DFT results

Formula; Space group; Method; Volume per atom [Å^3/atom]
CaAgPb; No. 187; DFT-r2SCAN; 26
PbHgSe2; No. 156; optB86b-vdW; 30
KNaBe2F6; No. 1; r2SCAN+rVV10; 14
NaBa2O; No. 140; r2SCAN+rVV10; 44